DFT results

* second intermediate in the aqueous cleavage of the Si-C bond of SiF3-CH2NH2 (a cluster model of a low-k film, as made or after a plasma) by HF2⁻, 3 further explicit waters, etchant at 1 mol/L, associative path; at this point: adduct: ωB97M-V/SMD//B3LYP-D4 Si-C Wiberg bond order (bond to the leaving group) 0.64, intrinsic atomic orbital charge on the central Si 1.91 e, intrinsic atomic orbital charge on the leaving C -0.58 e
* GaN(0001) with H2O adsorbed on a quarter of the first-layer Ga atoms and OH on all the others, Si atom (in SiH3; bonded to 3 H, and to O of the surface) of the adsorbed product of the step O-H* + SiH3(NiPr2) → O-SiH3* + HNiPr2, coverage = 0.95/nm2: PBEsol ΔSCF on r2SCAN+rVV10 geometries (remark: its lab check passed, but had no case like this; the slab has an unscreened polarization field; the surface is metastable, as it has a lower form; the slab's own field lowers the top's lines by roughly 0.2 eV against the substrate's; the product may have lower forms) core-level Si 2p3/2 binding energy (from the vacuum level of the adsorbate-free surface, calibrated to one measured line) 105.72 eV
* wurtzite AlN [#186], aluminum-site iridium (IrAl), charge state -1, 3 unpaired electrons, free-carrier scattering neglected, defect concentration 1 × 10²⁰ cm⁻³, T = 300 K, RTA: HSE06 (partly with r2SCAN force constants) + T-matrix and Boltzmann transport (remark: the same calculation in r2SCAN missed its lab check on dopants that give free carriers; the defect's scattering is probably a little low; leaves out scattering by the defect's spin or reorientation) phonon frequency (below which 50% of the heat is carried) 6.4 THz, phonon mean free path (below which 50% of the heat is carried) 68 nm
* H-passivated Si(001)-(2×1) with nonrebonded SB step edges, reaction H(g) + H* → H2(g) (abstraction by a radical) at a surface Si atom at a step's edge, surface supercell of 4.73 nm²: HSE06-D3(BJ)//r2SCAN+rVV10 (remark: not checked against measurements) reaction energy (from the separated reactants to the separated products) -1.11 eV